Calculated properties

Compound	Space group	Case	Theory	Result
Co3Ni4Fe	P2/m	-	GGA-PBE	D(E) averaged from about 0.2 eV below to about 0.2 eV above E_F 1.121 states/eV per atom; spin polarization near the Fermi level -71.73 %; largest local spin magnetic moment μ_spin 2.706 μB
TaSi	Fm-3m	-	r²SCAN	D(E) averaged from about 0.2 eV below to about 0.2 eV above E_F 0.534 states/eV per atom; mean magnitude of the group velocity on the Fermi surface 6.978 10⁵ m/s
TiZn3	Pm-3m	with the lattice vectors of VZn3	LDA	D(E) averaged from about 0.2 eV below to about 0.2 eV above E_F 0.725 states/eV per atom; mean magnitude of the group velocity on the Fermi surface 3.748 10⁵ m/s
Ti2CN	Pmm2	-1.2% (100) biaxial strain	WC	D(E) averaged from about 0.2 eV below to about 0.2 eV above E_F 0.766 states/eV per atom; mean magnitude of the group velocity on the Fermi surface 2.314 10⁵ m/s